{"formula": "single oxygen vacancy with an added NH unit near the amorphous Al2O3/amorphous InGaZnO4 heterointerface", "case": "0.2 Å into the a-InGaZnO4 from interface 1", "xc": "r²SCAN", "remark": "one site in one model; the glass itself may hold the carrier; the passivant doesn't stay bonded at the defect; includes a wider rearrangement of the stack; an unsure charge correction; the same calculation in HSE06 missed its lab check", "+4/+3 CTL referenced to the VBM of amorphous InGaZnO4 [eV]": 0.63, "+3/0 CTL referenced to the VBM of amorphous InGaZnO4 [eV]": 0.83}